With r²SCAN, we obtain for the (010) facet of LaVOSe2 [C2/m] (5.8 Å film) a work function of 4.01 eV.

With r²SCAN, we obtain for the neutral Al vacancy (2-fold site) in CoAl5 [I4/mcm] (24-atom cell) a mean outward shift of the defect site's first shell of neighbours of 0.092 Å and a largest shift of a host atom of 0.136 Å.

Calculations on a Zn-on-Cu substitution in chalcopyrite CuBSe2 (1 in 10) with HSE yield a calculated widest gap near the Fermi level of 2.320 eV and a calculated gap between filled and empty levels of 0.000 eV.

Calculations on the (110) facet of HfTiPdCu [P4mm] (6.8 Å film) with HSE yield a work function of 4.26 eV.

With r²SCAN+D3(BJ), we obtain for a sheet of InGeTe3 [P-31m] (2 layers) (remark: doubtful) a mean electron mass of 0.34 m_e.

Calculations on the (100) facet of CaTiIr2Ge [I-4m2] (6.0 Å film) with DFT-LDA (remark: doubtful: it includes the strain energy of another functional's geometry) yield a surface energy of 1.59 J/m2.

Calculations on neutral antisite Pb on the In sublattice in a sheet of In2PbF4 (28-atom cell, from the pure elements) with vdW-DF2 (remark: doubtful: it includes the strain energy of another functional's geometry) yield a defect formation energy of 1.52 eV.

With GGA-PBEsol, we obtain for the (10-10) surface of Rb2NaAs [P63/mmc] (9.3 Å film) an electron affinity of 2.26 eV.

With r²SCAN-L, we obtain for a Sb-on-Nb substitution (site 1 of 3) in Ta5Nb3C2N2 [P3m1] (1 in 12) (remark: doubtful: it includes the strain energy of another functional's geometry) a substitution energy of 4.37 eV.

Calculations on Co3Ni5 [Cmmm] with PBEsol+SOC yield a net moment of 1.02 μB/atom.

Calculations on Ga5AlN3Sb3 [Cm] with GGA-PBEsol yield a shear modulus (Hill average) of 45.42 GPa, a Young's modulus (Hill average) of 116.9 GPa, a Poisson's ratio (Hill average) of 0.287, a longitudinal speed of sound in a polycrystal of 5.053 km/s, a transverse speed of sound in a polycrystal of 2.764 km/s and an elastic Debye temperature of 348.7 K.

With PET-OMat-S (machine-learned potential), we obtain for AgCuAlInTe4 [I-4] a volume of 31.3 Å³/atom.

Calculations on the neutral La vacancy in LaCuCdAs2 [P3m1] (45-atom cell, from the pure elements) with HSE (remark: doubtful: it includes the strain energy of another functional's geometry) yield a defect formation energy of 6.37 eV.

Calculations on a Ti-on-Sn substitution in CuSbSnS4 [Imma] (1 in 4) with GGA-PBEsol yield a density of states within about 0.4 eV of the Fermi level of 0.263 states/eV per atom.

Calculations on a Sr-on-Ta substitution in 2Ha-tantalum diselenide (1 in 8) with r²SCAN (remark: doubtful: it includes the strain energy of another functional's geometry) yield a substitution energy of 1.51 eV.

Calculations on the (100) facet of CsRbPdSe2 [Imm2] (15.3 Å film) with GGA-PBEsol yield a surface energy of 0.66 J/m2.

With r²SCAN+D3(BJ), we obtain for SnPt2Se6 [P-31m] a bulk modulus of 35 GPa.

Calculations on the (110) facet of Ir3Rh5 [P4/mmm] (5.7 Å film) with optB88-vdW yield a density of states within about 0.2 eV of the Fermi level of 1.420 states/eV per atom.

With r²SCAN+rVV10, we obtain for a Pb-on-Sb substitution in stibioclaudetite (SbAsO3) (1 in 8) a calculated widest gap near the Fermi level of 3.066 eV and a calculated gap between filled and empty levels of 0.411 eV.

Calculations on the (010) surface of InGa2P2Sb [Cm] (8.2 Å film) with SCAN+rVV10 yield an ionization energy of 5.27 eV.

Calculations on Y2SiSe [R-3m] with DFT-LDA yield a density of states within about 0.2 eV of the Fermi level of 0.240 states/eV per atom and a mean Fermi velocity of 4.569 10⁵ m/s.

Calculations on a 2D sheet of SnGeBi4Se8 [Cm] (1 layer) with vdW-DF2 yield an energy of formation of -0.32 eV/atom.

Calculations on the (110) surface of TiCrMnAl [F-43m] (4.2 Å film) with r²SCAN (remark: doubtful) yield a net moment of 1.35 μB/atom.

Calculations on Zr6CO2 [P-31m] with r²SCAN yield an elastic constant C33 of 286.4 GPa, an elastic constant C44 of 59.63 GPa, a Poisson's ratio (Hill average) of 0.314, a longitudinal speed of sound in a polycrystal of 6.228 km/s, a transverse speed of sound in a polycrystal of 3.245 km/s and an elastic Debye temperature of 426.8 K.

Calculations on a Hf-on-Zr substitution (site 1 of 3) in Zr5NbC5 [C2/m] (1 in 15) with PET-OMAD-S (machine-learned potential) yield a substitution energy of -0.05 eV.

Calculations on A15 Mo3Ge with r²SCAN yield a density of states within about 0.4 eV of the Fermi level of 0.473 states/eV per atom.

With WC, we obtain for a Ti-on-vanadium substitution (8-fold site) in V5B2C [I4/mcm] (10% Ti) a density of states within about 0.4 eV of the Fermi level of 0.575 states/eV per atom.

With GGA-PBEsol, we obtain for a film, in (110) orientation, of TiTaMnIr (about 9 Å thick) a work function of 4.64 eV.

With HSE, we obtain for the neutral Au vacancy in ZrAuAl2 [P4/mmm] (32-atom cell) a density of states within about 0.4 eV of the Fermi level of 0.370 states/eV per atom.

Calculations on the neutral Mn vacancy (site 1 of 2) in NbMn2 [P63/mmc] (36-atom cell, Nb-rich) with r²SCAN yield a defect formation energy of 2.33 eV.

Calculations on a N-on-C substitution (site 4 of 4) in Ta2TiC3 [P-3m1] (1 in 24) with r²SCAN+SOC yield a substitution energy of -0.89 eV.

Calculations on TiAg4Al [Cmmm] with LAK yield a density of states within about 0.4 eV of the Fermi level of 0.433 states/eV per atom.